compound & symmetry & system & functional & remark & result \\
\hline
GeSi$_3$C$_3$Sn & #5 & - & SCAN & doubtful: the k-points may have missed a band edge, or a crossing of bands & harmonic mean of the directional hole effective masses 0.565 m_e \\
BaSrTi$_2$O$_6$ (BST 50/50) & #123 & [110], [001] shear strain component = +6.75% & PBE & doubtful & harmonic mean of the directional hole effective masses 1.181 m_e \\
SrLa2P2Cl2 & Cc & - & PBEsol & - & harmonic mean of the directional hole effective masses 0.673 m_e \\
ScInN2 & R-3m & - & rev-vdW-DF2 & - & harmonic mean of the directional hole effective masses 0.419 m_e \\
Bi2Ti2O7 & Fd-3m & - & LDA & doubtful & harmonic mean of the directional hole effective masses 1.066 m_e \\
Cs2NaInCl6 & Fm-3m & -0.8% biaxial strain in the (001) plane & optB88-vdW & doubtful & harmonic mean of the directional hole effective masses 1.594 m_e \\
chalcopyrite zinc tin diphosphide & #122 & - & PBEsol & - & harmonic mean of the directional hole effective masses 0.145 m_e \\
TiSn$_2$SSe$_5$ & #156 & - & MS2 & - & harmonic mean of the directional hole effective masses 0.205 m_e \\
Na3LiZn2S4 & Imm2 & +2.4% uniaxial strain along [100] & r2SCAN & doubtful & harmonic mean of the directional hole effective masses 0.699 m_e \\
MnSiN$_2$ (manganese silicon nitride) & #33 & - & PBEsol & - & harmonic mean of the directional hole effective masses 1.202 m_e; max. atomic spin moment m$_s$ 3.906 Bohr magnetons \\
Pb$_2$ZrHfO$_6$ & #160 & [0001] axis strained uniaxially by +0.8% & GLLB-SC & - & harmonic mean of the directional hole effective masses 0.997 m_e \\
La$_3$ScO$_6$ & #146 & - & PBEsol & - & harmonic mean of the directional hole effective masses 2.071 m_e \\
H$_2$O (dihydrogen monoxide) & #102 & - & LDA & doubtful & harmonic mean of the directional hole effective masses 1.815 m_e \\
Ge4SSe3 & Pm & - & rev-vdW-DF2 & doubtful & harmonic mean of the directional hole effective masses 0.474 m_e \\
GaScInN$_3$ & #156 & - & LDA & - & harmonic mean of the directional hole effective masses 0.647 m_e \\
Sn$_4$Hf$_3$GeN$_8$ & #6 & - & LDA & - & harmonic mean of the directional hole effective masses 0.623 m_e \\